Simulation summary

scalar-relativistic r2SCAN run on isolated system of one neutral lutetium atom and one neutral mercury atom, best candidate found for the electronic ground state finished: highest occupied orbital energy (1 Å apart) = -4.02 eV, highest occupied orbital energy (1.1 Å apart) = -4.15 eV, highest occupied orbital energy (1.2 Å apart) = -4.29 eV, highest occupied orbital energy (1.3 Å apart) = -4.42 eV, highest occupied orbital energy (1.4 Å apart) = -4.50 eV, highest occupied orbital energy (1.5 Å apart) = -4.26 eV